DFT results

LC-ωPBE-D3(BJ)/SMD//B3LYP-D4 run on NH3-facilitated reaction of water with Si(OH)3-SiH3 (a silicon cluster model) that breaks the Si–Si bond in aqueous solution, 3 further explicit waters, etchant at 1 mol/L, associative path (remark: this method missed its lab check) finished: complexation free energy at 25 °C (reactant complex minus separated reactants) = 12.7 kJ mol⁻¹, Gibbs free energy of the first transition state (Si-O bond formation) relative to the separated reactants at 25 °C = 63.0 kJ mol⁻¹, Gibbs free energy of the first intermediate (adduct) relative to the separated reactants at 25 °C = 48.8 kJ mol⁻¹, Gibbs free energy ΔG at 25 °C of the second transition state, in which the Si–Si bond breaks, referenced to infinitely separated reactants = 66.1 kJ mol⁻¹, second-intermediate free energy referenced to the free reactants (bond broken, entering group bonded to the centre, 25 °C) = 36.4 kJ mol⁻¹, relative Gibbs energy of the third transition state (hydrogen transfer, 25 °C, separated reactants = 0) = 37.8 kJ mol⁻¹
DFT (r2SCAN) run on oxygen vacancy in amorphous In–Ga–Zn–O (In:Ga:Zn = 1:3:6), 154-atom sample no. 2 (remark: a learned potential made the glass; not checked against measurements; corrected for the glass's own relaxation) finished: minimax barrier for long-range diffusion starting at the lowest-energy site, charge state +2 = 1.76 eV
ωB97M-V//r²SCAN+rVV10 run on amorphous SiO2 surface with an OH density of 4.1 nm⁻², reaction O-H* + (O)2GaMe* → (O)3Ga* + CH4 (later ligand exchange; following O-H* + GaMe3 → O-GaMe2* + CH4 and then O-H* + O-GaMe2* → (O)2GaMe* + CH4; the grafted Ga is bonded to two O of the surface), 1.45 nm² cell (remark: not checked against measurements; may be largely strain; one patch of a glass that a learned potential made) finished: overall reaction energy, products separated = 1.49 eV, reaction energy with products still adsorbed = 1.23 eV, E_des of the gaseous product = 0.27 eV
RPBE//rev-vdW-DF2 run on CH3NH(ads) → CH3(ads) + NH(ads) on Mo(321) (remark: not checked against measurements) finished: reaction energy for separately adsorbed reactants and products = -0.76 eV
HSE06 on r²SCAN geometries run on amorphous indium gallium zinc oxide with an atomic ratio of In:Ga:Zn = 1:1:4, Ga atom (bonded to 4 O at 1.83 to 1.87 Å), defect-free, quenched sample 3 (remark: such values missed their lab check; a learned potential made the glass) finished: NQCC C_Q for Ga-71 = -9.4 MHz
DFT (PBEsol) run on Ag_4 cluster on the clean ZrN(100) surface, lowest form found, unreacted with the surface (remark: the same calculation in r2SCAN+rVV10 missed its lab check; a larger cell may hold a lower, longer shape) finished: E_b = [n E_adatom/slab − E_cluster/slab − (n − 1) E_slab]/n = 0.37 eV, single-atom removal energy, referenced to an isolated adatom on the surface = 0.88 eV, energy per atom relative to the bulk metal = 0.77 eV, average binding energy per atom of the supported cluster, free-atom reference (positive = bound) = 2.32 eV, E_2 + E_2 − E_N (adsorbed clusters, N the total number of atoms) = 1.14 eV
PBEsol ΔSCF on r²SCAN+rVV10 geometries run on hydroxylated monoclinic HfO2(-111), with 2.3 terminal OH and 2.3 bridging OH per nm², C atom (in C3H5O2; bonded to 2 H and 2 C) of reacted EtCOOH (split into C3H5O2 (on Hf) and H (on O)), coverage 0.76 per nm² (remark: not checked against measurements; other products may be lower) finished: core-level C 1s binding-energy shift (relative to C bonded to 2 H and 2 C in gaseous EtCOOH) = -0.90 eV
hybrid DFT (HSE06) run on diamond-cubic germanium, Hg substitutional, net spin 2 μB at charge 0 and 1 μB at charge -1 (remark: the spin is unsure; less sure for a partly filled level; depends on the cell's size) finished: generalised configuration coordinate offset ΔQ between the 0 and -1 charge states = 1.28 amu^½ Å, maximum ionic displacement between the 0 and -1 charge states = 0.04 Å
HISS run on •Si≡N3 defect near the interface of Si3N4 on polar-face Al0.25Ga0.75N, 5.1 Å into the amorphous Si3N4 from interface 2, the N face, (000-1), of Al0.25Ga0.75N against Si3N4, total charge 0, reaction: Si-H + H′2 → Si-H′ + HH′ (remark: one path at one site in one model; not checked against measurements) finished: forward reaction barrier = 2.53 eV
rev-vdW-DF2 run on reaction Ir(EtCp)(chd)* → Ir(EtCp)* + chd* on Ir(111) precovered with 1.2 (EtCp) per nm², 1.61 nm² cell, chd: 1,3-cyclohexadiene (remark: this method missed its lab check on clean surfaces' barriers) finished: E_TS − E_IS, with the adsorbed reactant as initial state = 2.65 eV, transition-state energy relative to the gas-phase reactant = 1.65 eV
rev-vdW-DF2 run on CHCHCHCO/Rh(211) adsorption system finished: net charge of the adsorbed species by Bader analysis = -0.56 e, ΔΦ upon adsorption (1 adsorbate per 1.07 nm²) = -0.39 eV, maximum harmonic vibrational wavenumber of the adsorbate = 3009 1/cm
transition-state theory on PBE0-D3(BJ) run on gas-phase reaction WOF4 + NH3 → WOF3(NH2) + HF (remark: not checked against measurements; the barrier from the reactants' complex may be much higher) finished: base-10 logarithm of the per-molecule reaction rate in s⁻¹ at 200 °C and p(co-reactant) = 100 Pa = -5.5, base-10 logarithm of the per-molecule reaction rate in s⁻¹ at 300 °C and p(co-reactant) = 100 Pa = -4.1, base-10 logarithm of the per-molecule reaction rate in s⁻¹ at 400 °C and p(co-reactant) = 100 Pa = -3.0
r²SCAN+rVV10 run on H-adsorbed bixbyite-phase In2O3(111) (surface density 13.5 H nm⁻², no preadsorbed species), 1.78 nm² cell (remark: a rebuilt layer, which a real surface needn't reach; electrons probably enter the slab's conduction band, so it's sensitive to the cell and method) finished: Q_Bader (mean) of added H bound to 1 O = 0.58 e, d(H-O), mean for added H bonded to 1 O = 0.970 Å
ωB97M-V//PBE0-D3(BJ) run on gas-phase reaction GeCl3Br → GeCl3 + Br finished: bond dissociation enthalpy (BDE) at 298 K = 298.5 kJ mol⁻¹, Δ_rG (298 K, 1 bar) = 257 kJ mol⁻¹, Δ_rG (500 K, 1 bar) = 228 kJ mol⁻¹, Δ_rG (700 K, 1 bar) = 199 kJ mol⁻¹
one-shot HSE06 on r²SCAN+rVV10 orbitals and geometries run on free-standing (-111) slab of monoclinic (P21/c) HfO2 with 6 cation layers, bare, doped with 1 Y for Hf and 1 interstitial H per 44 Å² cell, dopants in the middle layers (remark: not checked against measurements) finished: solution energy (taking up bixbyite Y2O3 and H2O and giving off monoclinic HfO2) = 0.323 eV per Y
B3LYP-D4/C-PCM run on first saddle point on the reaction path for Sc–O bond rupture by HF in water-solvated Sc(OH)2(H2O)-OSc(OH)2(H2O) (cluster model for Sc2O3), 3 further explicit waters, etchant at 1 mol/L, a path on which the metal first binds the new group; at this point: Sc-F forms finished: distance between the central Sc and the leaving O = 2.093 Å, imag. freq. (abs. value) = 94 1/cm, bond-forming Sc–F distance = 3.007 Å, angle θ between the incipient bond and the bond to the leaving group (LG) = 85 °
ωB97M-V/SMD//B3LYP-D4 with no outer waters run on [SbOF2(OH)3]2− in water, octahedral, singlet finished: HOMO energy = -9.537 eV, orbital energy of the possibly diffuse LUMO = 0.528 eV, continuum solvation free energy ΔG_solv = -923.4 kJ mol⁻¹, magnitude of the dipole moment with the center of mass as origin = 4.81 D
r²SCAN+rVV10 run on tetragonal (P42/nmc) HfO2 with Sr on 3.12% of the cation sites and compensating vacancies on 1.56% of the O sites, clamped to the polar phase's (111) plane at +2% biaxial strain, in its own lowest orientation, one quasi-random Hf31SrO63 cell (remark: not checked against measurements; the tetragonal cell is distorted, and is tetragonal only on average) finished: one third of the trace of the optical dielectric tensor = 4.65
one-shot HSE06 on r²SCAN+rVV10 orbitals and geometries run on c-ZrO2 (110) slab in vacuum (Fm-3m, 8 cation layers), with 3 H2O taken up on each face per 36 Å² cell (remark: not checked against measurements) finished: energy of the parent bulk crystal relative to the bulk monoclinic (P21/c) phase = 174.4 meV per cation
LAK on r²SCAN geometries run on amorphous Ga-Zn oxide (Ga:Zn = 2:1), O atom (neighbours Ga at 1.83 Å (which has 4 O), Ga at 1.83 Å (4 O), Zn at 2.07 Å (4 O); 2.55 Å from the defect) at an O vacancy (charge +1; the missing O was bonded to 2 Ga and 2 Zn; nearest metals Ga at 2.2 Å, Ga at 2.3 Å, Zn at 2.4 Å, Zn at 2.6 Å and Ga at 3.5 Å) (remark: not checked against measurements; a learned potential made the glass; this form is never the stable one in HSE06) finished: isotropic ¹⁷O hyperfine constant a_iso = -39.5 MHz, oxygen-17 principal hyperfine parameter A of smallest magnitude = -31.5 MHz, intermediate-magnitude ¹⁷O A-tensor principal component = -31.7 MHz, largest-magnitude principal value of the ¹⁷O hyperfine tensor = -55.3 MHz
PBEsol on HSE06 geometries run on disilicon dinitride oxide (Si2N2O) (space group Cmc2_1), Ti atom occupying a Si lattice site, charge -2, spin 1, about C1 symmetry, nucleus: N with 2 Si at 1.64 Å and 1 Ti at 2.08 Å, 2.08 Å from the atom with the most spin (remark: this charge is never the stable one; the ground state is unsure) finished: a_iso(¹⁴N) = -3.28 MHz, ¹⁴N anisotropic hyperfine constant b (A∥ = a + 2b) = 0.29 MHz, C_Q(¹⁴N) = 1.05 MHz, spin-up minus spin-down electron count in the atom's Voronoi cell = 0.053 electrons
r²SCAN+rVV10 run on bare W(110), band of the in-plane vibration of H bonded to three W (the lower in wavenumber of 2 such; one mode per cell) at the reacting site before the step Cl* + H* → HCl (earlier: HCl dissociates at a bond to H), 1.1 nm² cell (remark: not checked against measurements) finished: infrared intensity I_⊥ (per cell, field perpendicular to the surface plane) = 0.0 km/mol
DFT (r2SCAN) run on Cu self-diffusion along the coincidence interface of Cu(111) with O-terminated α-quartz SiO2(0001), matched at 4:1 surface cells, rotated by 0°, SiO2 strained by 2.8% and 2.8% (remark: this method missed its lab check; an idealized interface; may depend on the cell's width) finished: activation energy for diffusion along [-101] (including any defect formation energy) = 0.97 eV, activation energy for diffusion along [1-21] (including any defect formation energy) = 0.97 eV, activation energy difference relative to bulk diffusion, along the easiest direction = -0.99 eV
ωB97M-V//r²SCAN+rVV10 run on (10-14) surface of CoCl2, reaction Co(THF)2* + 2 Cl* → Co vacancy + CoCl2(THF)2(g) at a top Co atom (originally bonded to 5 Cl), 1.49 nm² cell (remark: not checked against measurements) finished: desorption energy of the volatile etch product = 2.57 eV